Calculated properties

vapor-phase ligand metathesis of Nb(CH3)2Cl3 with Al(CH3)3 giving Nb(CH3)3Cl2 and Al(CH3)2Cl by CCSD(T)//ωB97X-D3(BJ) (remark: not checked against measurements) => reaction enthalpy at 298 K -23.0 kJ/mol
gas-phase protolysis WH2Cp2 + (CH3)3CNH2 → WH((CH3)3CNH)Cp2 + H2 by PBE0-D3(BJ)//ωB97X-D3(BJ) (remark: the same calculation in ωB97M-V missed its lab check on transition metals' reaction enthalpies) => reaction enthalpy at 298 K 59.7 kJ/mol
the gas-phase oxidative addition Ir(hfac)(CO)2 + HCl → IrH(hfac)Cl(CO)2, hfac: hexafluoroacetylacetonate by PW6B95-D3(BJ)//ωB97X-D3(BJ) (remark: the same calculation in ωB97M-V missed its lab check on transition metals' reaction enthalpies) => reaction enthalpy at 298 K -31.6 kJ/mol
gas-phase conversion of Al(CH3)(OH)Cl to Al(OH)2Cl via protonolysis by H2O with release of CH4 by ωB97M-V//ωB97X-D3(BJ) => reaction enthalpy at 298 K -123.3 kJ/mol, Gibbs energy of reaction at 100 °C and 1 bar -116.6 kJ/mol, Gibbs energy of reaction at 200 °C and 1 bar -115.1 kJ/mol, Gibbs energy of reaction at 300 °C and 1 bar -113.5 kJ/mol, Gibbs energy of reaction at 400 °C and 1 bar -112.0 kJ/mol
gas-phase Cu(Me-amd) + Cl -> Cu(CH3NC(CH3)NCH2) + HCl, Me-amd: N,N'-dimethylacetamidinate by PW6B95-D3(BJ)//ωB97X-D3(BJ) (remark: the same calculation in ωB97M-V missed its lab check on transition metals' reaction enthalpies) => reaction enthalpy at 298 K -107.8 kJ/mol
gas-phase abstraction reaction of GeH4 with CF3 to give GeH3 and CHF3 by r2SCAN-D4//ωB97X-D3(BJ) => reaction enthalpy at 298 K -73.9 kJ/mol
gas-phase conversion of AlH(CH3)2 to Al(CH3CH2O)(CH3)2 via protonolysis by CH3CH2OH with release of H2 by r2SCAN-D4//ωB97X-D3(BJ) => reaction enthalpy at 298 K -140.0 kJ/mol
vapor-phase ligand metathesis of NiCl2 with SiH2Cl2 giving NiHCl and SiHCl3 by ωB97M-V//ωB97X-D3(BJ) (remark: not checked against measurements) => reaction enthalpy at 298 K 46.8 kJ/mol, Gibbs energy of reaction at 100 °C and 1 bar 42.2 kJ/mol, Gibbs energy of reaction at 200 °C and 1 bar 40.3 kJ/mol, Gibbs energy of reaction at 300 °C and 1 bar 38.3 kJ/mol, Gibbs energy of reaction at 400 °C and 1 bar 36.2 kJ/mol
gas-phase conversion of SiHCl3 to SiHBrCl2 via protonolysis by HBr with release of HCl by ωB97M-V//ωB97X-D3(BJ) => reaction enthalpy at 298 K 7.2 kJ/mol, Gibbs energy of reaction at 100 °C and 1 bar 4.0 kJ/mol, Gibbs energy of reaction at 200 °C and 1 bar 3.1 kJ/mol, Gibbs energy of reaction at 300 °C and 1 bar 2.3 kJ/mol, Gibbs energy of reaction at 400 °C and 1 bar 1.4 kJ/mol
the gas-phase silylation Co(CH2CHCH2)(CO)3 + SiHCl3 → Co(SiCl3)(CO)3 + CH3CHCH2 by PW6B95-D3(BJ)//ωB97X-D3(BJ) (remark: not checked against measurements; an atom bridges the metal and another atom in the product) => reaction enthalpy at 298 K 10.5 kJ/mol
the gas-phase protolysis RuCl4 + (CH3)3CNH2 → Ru((CH3)3CNH)Cl3 + HCl by CCSD(T)//ωB97X-D3(BJ) (remark: the same calculation in ωB97M-V missed its lab check on transition metals' reaction enthalpies; a ground state's spin is unsure) => reaction enthalpy at 298 K -63.4 kJ/mol
the gas-phase protolysis WO2Cl2 + CH3SH → WO2(CH3S)Cl + HCl by ωB97M-V//ωB97X-D3(BJ) (remark: this method missed its lab check on transition metals' reaction enthalpies) => reaction enthalpy at 298 K 23.3 kJ/mol, Gibbs energy of reaction at 100 °C and 1 bar 27.3 kJ/mol, Gibbs energy of reaction at 200 °C and 1 bar 28.7 kJ/mol, Gibbs energy of reaction at 300 °C and 1 bar 30.1 kJ/mol, Gibbs energy of reaction at 400 °C and 1 bar 31.5 kJ/mol
vapor-phase ligand metathesis of AlH(CH3)2 with TiCl4 giving AlH(CH3)Cl and Ti(CH3)Cl3 by PW6B95-D3(BJ)//ωB97X-D3(BJ) (remark: not checked against measurements) => reaction enthalpy at 298 K -12.7 kJ/mol
gas-phase reaction CH2CCHNCH2 → CH2CCH + CH2N by ωB97M-V//PBE0-D3(BJ) (remark: not checked against measurements) => reaction enthalpy at 298 K 269.8 kJ/mol
gas-phase ligand exchange TiHCpCl2 + AlH3 → TiH2CpCl + AlH2Cl by PBE0-D3(BJ)//ωB97X-D3(BJ) (remark: not checked against measurements) => reaction enthalpy at 298 K 31.6 kJ/mol
the gas-phase protolysis SiH(CH3)2(NH2) + NH3 → SiH(CH3)(NH2)2 + CH4 by PW6B95-D3(BJ)//ωB97X-D3(BJ) => reaction enthalpy at 298 K -67.4 kJ/mol
abstraction In(CH3)3(g) + F(g) → In(CH2)(CH3)2(g) + HF(g) by r2SCAN-D4//ωB97X-D3(BJ) => reaction enthalpy at 298 K -153.7 kJ/mol
gas-phase conversion of W(CH3)6 to W(CH3)5I via protonolysis by HI with release of CH4 by r2SCAN-D4//ωB97X-D3(BJ) (remark: the same calculation in ωB97M-V missed its lab check on transition metals' reaction enthalpies) => reaction enthalpy at 298 K -143.8 kJ/mol
vapor-phase ligand metathesis of AlF3 with Ga(CH3)3 giving Al(CH3)F2 and Ga(CH3)2F by PW6B95-D3(BJ)//ωB97X-D3(BJ) (remark: not checked against measurements) => reaction enthalpy at 298 K 28.0 kJ/mol
the gas-phase ligand exchange SiH2I2 + Si(CH3)3(N(CH3)2) → SiH2IN(CH3)2 + SiI(CH3)3 by ωB97M-V//ωB97X-D3(BJ) (remark: not checked against measurements) => reaction enthalpy at 298 K -35.6 kJ/mol, Gibbs energy of reaction at 100 °C and 1 bar -33.8 kJ/mol, Gibbs energy of reaction at 200 °C and 1 bar -33.5 kJ/mol, Gibbs energy of reaction at 300 °C and 1 bar -33.2 kJ/mol, Gibbs energy of reaction at 400 °C and 1 bar -32.8 kJ/mol
the gas-phase protolysis MoCl5 + CH3CH2OH → Mo(CH3CH2O)Cl4 + HCl by r2SCAN-D4//ωB97X-D3(BJ) (remark: the same calculation in ωB97M-V missed its lab check on transition metals' reaction enthalpies) => reaction enthalpy at 298 K -48.5 kJ/mol
the gas-phase protolysis InCp + PH3 → In(PH2) + CpH by ωB97M-V//ωB97X-D3(BJ) => reaction enthalpy at 298 K 104.4 kJ/mol, Gibbs energy of reaction at 100 °C and 1 bar 91.3 kJ/mol, Gibbs energy of reaction at 200 °C and 1 bar 87.7 kJ/mol, Gibbs energy of reaction at 300 °C and 1 bar 84.2 kJ/mol, Gibbs energy of reaction at 400 °C and 1 bar 80.6 kJ/mol
vapor-phase ligand metathesis of SiF4 with SiCl(CH3)3 giving SiClF3 and SiF(CH3)3 by PBE0-D3(BJ)//ωB97X-D3(BJ) (remark: not checked against measurements) => reaction enthalpy at 298 K 16.5 kJ/mol
gas-phase protolysis Pt(MeCp)(CH3)2I + HI → Pt(MeCp)(CH3)I2 + CH4 by ωB97M-V//ωB97X-D3(BJ) (remark: this method missed its lab check on transition metals' reaction enthalpies) => reaction enthalpy at 298 K -101.1 kJ/mol, Gibbs energy of reaction at 100 °C and 1 bar -96.9 kJ/mol, Gibbs energy of reaction at 200 °C and 1 bar -95.3 kJ/mol, Gibbs energy of reaction at 300 °C and 1 bar -93.4 kJ/mol, Gibbs energy of reaction at 400 °C and 1 bar -91.2 kJ/mol